Calculated properties

orthorhombic Ni6InSnBiSb in Pmm2, no. 25
functional: r²SCAN
remark: doubtful: it includes the strain energy of another functional's geometry
ΔH_mix relative to Ni6In2BiSb (Pmm2) and Ni6Sn2BiSb (Pmm2): -5.105 meV atom⁻¹